At the DFT (PBEsol) level, tin on the titanium site (SnTi) in AlCTi2 MAX phase (space group P6_3/mmc) (1 in 16) shows a N(E) within ~0.4 eV of EF of 0.379 states/eV per atom. According to DFT (r2SCAN), a neutral boron vacancy defect (VB) (site 2 of 4) in B6N5P (space group Pmm2) (48-atom cell, from the pure elements) has an energy of formation of 5.13 eV. At the WC level, La5CoSn intermetallic (space group P4/mmm) shows a N(E) within ~0.4 eV of EF of 1.185 states/eV per atom. According to SevenNet-0 (machine-learned potential), the lanthanum cobalt nitride LaCoN3 (space group P-1) has a V/N of 15.5 Å³/atom.